According to HSE, a (010) slab of ordered Sn₀.₅Si₀.₅O₂ (about 9 Å thick ({100} on the underlying tetragonal axes), with S for the outermost O) has a CBM depth below vacuum of 3.81 eV.